Task: estimate the DFT-r2SCAN result for CoMoV₂ (P4/mmm, tetragonal).
Answer: volume 13.2 Å³ per atom

Task: estimate the r2SCAN+rVV10 result for Cs₂HKTe (P4/mmm, tetragonal).
Answer: volume 36.9 Å³ per atom

Task: estimate the DFT-r2SCAN result for KSm(SO₄)₂·H₂O (P2₁/c, monoclinic).
Answer: volume 12.7 Å³ per atom

Q: What does DFT-r2SCAN give for As₄Ca₂CuPd₃ (P4̄m2, tetragonal)?
A: The volume is 18.8 Å³ per atom.

Task: estimate the DFT-r2SCAN result for La3AcO4Cl4 (Pmm2).
Answer: volume 20.1 Å³ per atom

Task: estimate the DFT-r2SCAN result for AgBa₂BiO₆ (Fm3̄m, cubic).
Answer: volume 15.0 Å³ per atom

Q: What does DFT-r2SCAN give for FH₄KO₄ (Pbca, orthorhombic)?
A: The volume is 10.0 Å³ per atom.

Task: estimate the DFT-r2SCAN result for Mg₃Ni₂Pd (P4/mmm, tetragonal).
Answer: volume 14.4 Å³ per atom